Simulation summary

According to DFT-PBEsol, CoPt3Al6 [No. 156] has an electronic density of states near the Fermi level (within about 0.2 eV) of 0.313 states/eV per atom.